{"compound": "HAlSO", "system": "sheet", "method": "PBEsol", "remark": "doubtful: the cell and its end members may not have kept one structure", "ΔE_mix vs. isostructural 2D HAlO₂ and 2D HAlS₂ [meV/atom]": -6.064}